[r2SCAN] TaTi₃O₈ (space group R3̄): magnetic moment = 0.08 Bohr magnetons per atom
[rSCAN] Li₂MoF₆ (lithium hexafluoromolybdate(IV)) (space group P312), -0.5% biaxial strain in the (0001) plane: magnetic moment = 0.22 Bohr magnetons per atom
[PBEsol] NpBr3 (space group P63/m), +0.8% biaxial strain in the (0001) plane: magnetic moment = 1.00 Bohr magnetons per atom
[r2SCAN] Cr₃Pd (space group Pm3̄n), on the lattice of V3Pd: magnetic moment = 0.99 Bohr magnetons per atom